DFT results

anatase-type TiO2 doped with 1 Ti-site Sr and 2 O-site F per 8 formula units, lowest-energy configuration found, relaxed to zero stress, space group P-42m, parent anatase axes with a ≤ b; PBEsol on r2SCAN+rVV10 geometries (remark: not checked against measurements); mean Born effective charge of Ti along a: 6.16 e; mean Born effective charge of Ti along b: 6.16 e; mean Born effective charge of Ti along c: 5.52 e; mean Born effective charge of Sr along a: 2.41 e; mean Born effective charge of Sr along b: 2.41 e; mean Born effective charge of Sr along c: 2.93 e
mixed OH- and H-terminated Ge(100)-(2×1), one of each on every dimer, OH all on one side of the dimer row, reaction O-H* + GaMe3 → O-GaMe2* + CH4 (first ligand exchange), 1.28 nm² supercell; transition-state theory on HSE06-D3(BJ)//r2SCAN+rVV10 (remark: r2SCAN+rVV10 missed its lab check on barriers); log10 of the rate constant of crossing the barrier in s⁻¹ (from the adsorbed state, 400 °C): 5.9